First-principles data

formula & measured & method & mass per unit volume [g/cc] & ⟨dNN⟩ [Å] & unit cell dimension a [Å] & lattice constant c [Å] & mean As-site bond distance (CN = 7) [Å] \\
\hline
β-magnesium arsenide & a = 4.26, c = 6.738 Å (hexagonal high-temperature modification); Mg3As2 (cubic, Ia-3): density = 3.148 g/cm³ (298 K) & DFT (PBEsol) & 3.520 & 2.665 & 4.261 & 6.684 & 2.753 \\